Calculated properties

LaScCu3 in Cmcm
functional: r²SCAN
number of electrons in occupied 3d states per Cu atom: 9.7
DOS-weighted average of E − EF over occupied Cu 3d states: -3.29 eV